Ba2YInTe5 (space group Cmc21) / rev-vdW-DF2 / heat of formation -1.34 eV atom⁻¹